At the PBEsol+D3(BJ) level, the sodium silver iodide NaAg4I5 [I4/mmm, No. 139] shows a hole effective mass (harmonic mean over directions) of 0.562 mₑ.
According to MS0, the cesium magnesium tin telluride Cs2Mg2SnTe4 [C2/m, No. 12] has a hole effective mass (harmonic mean over directions) of 0.795 mₑ.
According to r²SCAN, Sr2As2O2Se3 [C2/m] has a hole effective mass (harmonic mean over directions) of 0.297 mₑ and an ω_max(Γ) of the simulation cell of 702.1 cm-1.
At the TM level, the cesium sodium rhodium chloride Cs2NaRhCl6 [Fm-3m, No. 225] shows a hole effective mass (harmonic mean over directions) of 3.249 mₑ.
At the r²SCAN level, YScGa2N4 [C2/m] shows a hole effective mass (harmonic mean over directions) of 0.543 mₑ.
At the r2SCAN+D3(BJ) level, Hf2ZrSSe5 [Cm] shows a hole effective mass (harmonic mean over directions) of 0.594 mₑ, an ω_max(Γ) of the simulation cell of 294.4 cm-1 and an alloy formation enthalpy from the P31m parent compounds Zr3SSe5 and Hf3SSe5 of 0.388 meV atom⁻¹.
According to PBEsol+D3(BJ), Ba2Mg2Te3Se [Pm, No. 6] has a hole effective mass (harmonic mean over directions) of 0.274 mₑ and an alloy formation enthalpy from the R3m parent compounds BaMgTe2 and BaMgSe2 of 6.944 meV atom⁻¹.
According to r2SCAN-L, the copper indium aluminum oxide Cu2InAlO4 [C2/m, No. 12] (remark: doubtful) has a hole effective mass (harmonic mean over directions) of 3.365 mₑ.
At the PBEsol+D3 level, Au2CdSiSe2Te2 [C2] shows a hole effective mass (harmonic mean over directions) of 0.193 mₑ.
According to PBEsol, YAgSSe [P2_1, No. 4] has a hole effective mass (harmonic mean over directions) of 0.487 mₑ, a Voigt–Reuss–Hill shear modulus of 30.53 GPa, an E_VRH of 79.10 GPa, a Poisson's ratio (Hill) of 0.295 and a polycrystalline P-wave velocity of 4.276 km/s.
At the PBEsol level, Al4P3As [P3m1, No. 156] shows a hole effective mass (harmonic mean over directions) of 0.363 mₑ, a Voigt–Reuss–Hill shear modulus of 42.46 GPa, an E_VRH of 108.8 GPa, an elastic modulus C11 of 146.1 GPa and an elastic modulus C12 of 58.26 GPa.
At the LDA level, Al4C2SSe [I-4] shows a hole effective mass (harmonic mean over directions) of 0.429 mₑ.
At the PBEsol+SOC level, Ga2AlPAs2 [P3m1, No. 156] shows a hole effective mass (harmonic mean over directions) of 0.138 mₑ.
According to r²SCAN, the lutetium indium sulfide LuInS2 [R3m, No. 160] has a hole effective mass (harmonic mean over directions) of 0.327 mₑ.
According to BEEF-vdW, Mg3P2 (magnesium phosphide) [P-3m1, No. 164] has a hole effective mass (harmonic mean over directions) of 0.331 mₑ, a Voigt–Reuss–Hill shear modulus of 27.58 GPa, an E_VRH of 71.96 GPa, an elastic modulus C11 of 115.7 GPa and an elastic modulus C12 of 53.18 GPa.
At the r2SCAN+rVV10 level, the hafnium tin platinum sulfide HfSnPtS6 [P3m1, No. 156] shows a hole effective mass (harmonic mean over directions) of 1.384 mₑ.